Simulation summary

## gaseous Ti(NMe2)2⁻, doublet, anion of: bis(dimethylamido)titanium
r2SCAN-D4//ωB97X-D3(BJ) results
electronic energy of the quartet relative to the doublet: 0.20 eV

## gaseous Ta(SH)2, name: bis(sulfanyl)tantalum
PBE0-D3(BJ)//ωB97X-D3(BJ) results
remark: a ground state's spin is unsure
electronic energy of the quartet relative to the doublet: -0.07 eV

## gaseous ZrI2⁻, doublet, anion of: zirconium diiodide
B2GP-PLYP-D3(BJ)//ωB97X-D3(BJ) results
remark: a ground state's spin is unsure
electronic energy of the quartet relative to the doublet: 0.17 eV

## gaseous PtCl4⁺, doublet, rearranged, cation of: platinum tetrachloride
PBE0-D3(BJ)//ωB97X-D3(BJ) results
remark: a ground state's spin is unsure
electronic energy of the quartet relative to the doublet: -0.01 eV

## gaseous Ta(NMe2)3⁻, doublet, anion of: tris(dimethylamido)tantalum
B2GP-PLYP-D3(BJ)//ωB97X-D3(BJ) results
remark: spin-contaminated; an electronic state is unsure; the ion is at best metastable
electronic energy of the quartet relative to the doublet: 0.28 eV

## gaseous CoH(chd)⁺, doublet, rearranged, cation of: (1,3-cyclohexadiene)hydridocobalt
B2GP-PLYP-D3(BJ)//ωB97X-D3(BJ) results
electronic energy of the quartet relative to the doublet: 0.18 eV

## gaseous RuCpCl⁻, doublet, anion of: chloro(cyclopentadienyl)ruthenium
PBE0-D3(BJ)//ωB97X-D3(BJ) results
remark: a ground state's spin is unsure
electronic energy of the quartet relative to the doublet: 0.16 eV

## gaseous NiF(dmap)⁺, doublet, cation of: (1-dimethylamino-2-propoxo)fluoronickel
ωB97M-V//ωB97X-D3(BJ) results
electronic energy of the quartet relative to the doublet: 0.48 eV